First-principles data

Q: What does hybrid DFT (HSE06) give for the point defect Ca_Mn^{0} in Ca2MnWN4 (Pmn21, orthorhombic) (32-atom cell, μi = μi(pure element))?
A: The defect formation energy is -1.41 eV.

Q: What does DFT (r2SCAN) give for the point defect Va_Hf^{0} (next to 1 C and 3 N) in Hf2CN (R3m, rhombohedral) (28-atom cell, μi = μi(pure element))?
A: The defect formation energy is 3.93 eV.

Q: What does DFT (r2SCAN) give for the point defect Va_Au^{0} (8-fold site) in Au4AgZn2Al (R-3m, rhombohedral) (32-atom cell, μi = μi(pure element))?
A: The defect formation energy is 0.58 eV.

Task: estimate the SG4 result for the point defect Se_Pb^{0} (next to 6 Se) in Pb3Sn2SSe4 (I4/mmm, tetragonal) (30-atom cell, μi = μi(pure element)).
Answer: defect formation energy 1.99 eV

Q: What does DFT-PBEsol give for the point defect Va_In^{0} in Mg2Ni3In (P63/mmc, hexagonal) (36-atom cell, μi = μi(pure element))?
A: The defect formation energy is 2.07 eV.

Task: estimate the MACE-MPA-0 (machine-learned potential) result for the point defect Pd_Ni^{0} in ScPdNi4 (F-43m, cubic) (24-atom cell, μi = μi(pure element)).
Answer: defect formation energy 0.11 eV

Q: What does PET-OMat-S (machine-learned potential) give for the point defect H_i^{0} in Pb2CdSe2Te (P-3m1, trigonal) (24-atom cell, μi = μi(pure element))?
A: The defect formation energy is 0.91 eV.

Q: What does DFT (r2SCAN) give for a neutral Sn-on-Pd antisite in PdAu2Sn2 (C2/c) (30-atom cell, from the pure elements)?
A: The defect formation energy is 1.31 eV.

Task: estimate the PET-OMat-S (machine-learned potential) result for the point defect Va_Pb^{0} in MgPb2S3 (Immm, orthorhombic) (30-atom cell, μi = μi(pure element)).
Answer: defect formation energy 1.78 eV

Q: What does DFT (r2SCAN) give for the point defect Ca_La^{0} in CaLa2InO (P4/mmm, tetragonal) (30-atom cell, μi = μi(pure element))?
A: The defect formation energy is -0.03 eV.

Q: What does DFT (r2SCAN) give for the point defect Va_Pb^{0} (next to 3 S and 3 Se) in Pb4S2SeTe (P-1, triclinic) (32-atom cell, μi = μi(pure element))?
A: The defect formation energy is 2.51 eV.

Q: What does r2SCAN+SOC give for a neutral Pd vacancy (site 2 of 2) in CaYPd6 (P-6m2) (24-atom cell, from the pure elements)?
A: The defect formation energy is 1.08 eV.

Task: estimate the optB86b-vdW result for the point defect Mo_Hf^{0} in HfTiMoCo (F-43m, cubic) (32-atom cell, μi = μi(pure element)) (remark: doubtful: it includes the strain energy of another functional's geometry).
Answer: defect formation energy 0.16 eV

Q: What does DFT-PBEsol give for the point defect Si_Ge^{0} (site 3 of 6) in SnSi7Ge8 (Pmm2, orthorhombic) (32-atom cell, μi = μi(pure element))?
A: The defect formation energy is 0.01 eV.

Task: estimate the hybrid DFT (HSE06) result for a neutral Pt vacancy (site 2 of 4) in Pt2GeSi (Pmc21) (32-atom cell, from the pure elements) (remark: doubtful: it includes the strain energy of another functional's geometry).
Answer: defect formation energy 1.84 eV

Q: What does DFT-PBEsol give for a neutral Co vacancy (site 5 of 5) in TiTaRuCo5 (Pmm2) (32-atom cell, from the pure elements) (remark: doubtful: the cells may be in different spin or electronic states, so their differences needn't come from the stated change)?
A: The defect formation energy is 2.33 eV.

Task: estimate the DFT (r2SCAN) result for the point defect Ge_Si^{0} (next to 3 C and 1 Ge) in Si3C2Ge (C222, orthorhombic) (24-atom cell, μi = μi(pure element)) (remark: doubtful: it includes the strain energy of another functional's geometry).
Answer: defect formation energy 0.75 eV

Q: What does DFT (r2SCAN) give for a neutral Mo-on-V antisite in V3Mo4 (R-3) (28-atom cell, Mo-rich)?
A: The defect formation energy is -0.24 eV.

Q: What does hybrid DFT (HSE06) give for the point defect Va_O^{0} (next to 2 Al and 2 Zr) in Al4ZrTiO10 (Amm2, orthorhombic) (48-atom cell, μi = μi(pure element))?
A: The defect formation energy is 6.16 eV.

Task: estimate the BEEF-vdW result for the point defect Va_Ga^{0} (site 2 of 4) in Sc2TiGa9 (P4/mmm, tetragonal) (24-atom cell, μi = μi(pure element)) (remark: doubtful: it includes the strain energy of another functional's geometry).
Answer: defect formation energy 0.52 eV

Task: estimate the SG4 result for a neutral Ca vacancy in CaAu3Al7 (R-3c) (44-atom cell, from the pure elements) (remark: doubtful: it includes the strain energy of another functional's geometry).
Answer: defect formation energy 3.29 eV

Task: estimate the DFT-PBEsol result for the point defect Pd_In^{0} (next to 7 Pd and 1 Pt) in PtPd3In4 (R-3m, rhombohedral) (32-atom cell, μi = μi(pure element)) (remark: doubtful).
Answer: defect formation energy 0.22 eV

Task: estimate the PET-OMat-S (machine-learned potential) result for the point defect Va_Ir^{0} (next to 3 Cu and 9 Ir) in Ir3Cu (C2/m, monoclinic) (Ir-rich case, periodic cell with 36 atoms).
Answer: defect formation energy 1.67 eV

Q: What does PET-MAD-S 1.6 (machine-learned potential) give for the point defect Si_C^{0} in Ge10Si5C (Pm, monoclinic) (64-atom cell, μi = μi(pure element))?
A: The defect formation energy is -2.87 eV.

Task: estimate the r2SCAN+SOC result for a neutral Ir-on-Pd antisite (4-fold site) in Ca2IrPd3Ga4 (P-4m2) (30-atom cell, from the pure elements) (remark: doubtful: it includes the strain energy of another functional's geometry).
Answer: defect formation energy 0.32 eV

Q: What does r2SCAN+SOC give for a neutral Sr-on-Ba antisite (14-fold site) in Ba2Sr2Cu (P4/mmm) (30-atom cell, from the pure elements)?
A: The defect formation energy is 0.00 eV.

Task: estimate the DFT-PBEsol result for the point defect Va_Ti^{0} in Ba3Ti2MoO9 (P-3m1, trigonal) (30-atom cell, μi = μi(pure element)).
Answer: defect formation energy 6.27 eV

Q: What does WC give for the point defect Va_Ti^{0} in AgCrTiS4 (P2/m, monoclinic) (28-atom cell, μi = μi(pure element)) (remark: doubtful: it includes the strain energy of another functional's geometry)?
A: The defect formation energy is 5.85 eV.

Q: What does r2SCAN+SOC give for the point defect B_i^{0} in NbPt3 (I4/mmm, tetragonal) (Pt-rich case, periodic cell with 36 atoms) (remark: doubtful: it includes the strain energy of another functional's geometry)?
A: The defect formation energy is 1.26 eV.

Q: What does optPBE-vdW give for the point defect Nb_Zr^{0} (next to 3 C and 3 N) in Zr4NbCN4 (R-3m, rhombohedral) (30-atom cell, μi = μi(pure element)) (remark: doubtful: it includes the strain energy of another functional's geometry)?
A: The defect formation energy is 1.04 eV.

Task: estimate the DFT (r2SCAN) result for the point defect Va_Cs^{0} in CsRbLa2O4 (P-6m2, hexagonal) (32-atom cell, μi = μi(pure element)).
Answer: defect formation energy 3.15 eV

Task: estimate the vdW-DF3-opt1 result for a neutral Pd vacancy in YPtPdIn (P63mc) (32-atom cell, from the pure elements) (remark: doubtful: it includes the strain energy of another functional's geometry).
Answer: defect formation energy 1.57 eV